{"formula": "SiH3CH3* dissociation to CH3* and SiH3* on the Si-terminated NbSi2(10-12) surface at a precoverage of 5.2 I nm⁻²", "case": "supercell area of 1.53 nm²", "xc": "rev-vdW-DF2", "remark": "the surface itself rearranges; the layer rearranges into a higher form than its reference, and a lower one may exist; a lower path, on which other bonds change too, may exist", "C-Si bond length in the transition state (breaking bond) [angstrom]": 2.16, "rigid-slab imaginary frequency at the first-order saddle point, given as a positive number [1/cm]": 209, "net Bader charge of the adsorbate at the transition state [e]": -0.69, "ΔE_ZPE‡ for the forward reaction [eV]": -0.05}